monoclinic Sc2InAlGaN5 (space group Cm) was studied in DFT-LDA (remark: doubtful: it includes the strain energy of another functional's geometry), where its energy of mixing ΔE_mix (reference states: Sc2InAl2N5 and Sc2InGa2N5, both in space group C2/m) equals 2.869 meV per atom.